DFT results

Compound  Space group  System  Theory  Net magnetic moment [μB/atom]  experiment
Fe2VAs3O12  Cmm2  -  r2SCAN  0.1  -
MoFeB$_2$  Pmc2$_1$, orthorhombic  -  PBEsol  0.4  -
CrMoO$_6$  P4/mmm, tetragonal  on the lattice of WMoO6  PBEsol  0.0  -
SbVSe$_4$  P$\bar{6}$m2, hexagonal  +1% uniaxial strain along [11-20]  LDA  0.1  -
EuPt$_2$S$_3$  P4$_1$2$_1$2, tetragonal  -  PBE+U  1.2  -
CoAgAl  P3m1, trigonal  -  PBE  0.4  -
Mo3Fe3AlGe  Pm  +1.6% biaxial strain in the (010) plane  SCAN  0.9  -
Heusler MnCo$_2$Ge  -  -  LDA  1.2  saturation moment per atom = 1.27 μB (magnetisation measurement)